First-principles data

compound; space group; system; method; result
β-Si3N4; -; point defect O_{i}; HSE06; "magnetic moment (q = +1) 1 μ_B; magnetic moment (q = 0) 0 μ_B"
Ba2ZnAs2; #72; neutral point defect V_{Zn}, Zn-rich; r²SCAN+rVV10; E_form 1.56 eV